With PBE+D3, we obtain for HgP2 (space group P21/c) (in the unit cell of ZnP2) a hole effective mass (harmonic mean over directions) of 0.359 m₀.

Calculations on Lu3CuS3Te2 (space group P-62m) with DFT-PBE yield a hole effective mass (harmonic mean over directions) of 0.664 m₀.

With PBEsol+D3(BJ), we obtain for MgHg3Ge2Se8 (space group C2) (+0.8% biaxial strain in the (001) plane) a hole effective mass (harmonic mean over directions) of 0.130 m₀, a strain energy E_s of 0.931 meV per atom and a mean in-plane stress (negative in compression) of 0.702 GPa.

Calculations on BP (space group P-6m2) (ε_biax = -2% in the (0001) plane) with LDA (VWN) (remark: doubtful: the k-points may have missed a band edge, or a crossing of bands) yield a hole effective mass (harmonic mean over directions) of 0.180 m₀.

With PBE+D3, we obtain for NaGe3P3 (space group Pmc21) (remark: doubtful) a hole effective mass (harmonic mean over directions) of 0.615 m₀.

Calculations on GeSi7C8 (space group P3m1) (+1.5% uniaxial strain along [0001], other dimensions held) with DFT-PBE yield a hole effective mass (harmonic mean over directions) of 0.599 m₀, a strain energy E_s of 3.746 meV per atom and a longitudinal stress in uniaxial tension (+) or compression (−) of 7.495 GPa.

With DFT-PBE, we obtain for KLaTi2O6 (space group P4/mmm) (in the unit cell of KLaHf2O6) (remark: doubtful) a hole effective mass (harmonic mean over directions) of 1.614 m₀.

Calculations on KAuSeO6 (space group P312) (12 GPa) with PBEsol+D3(BJ) yield a hole effective mass (harmonic mean over directions) of 2.663 m₀.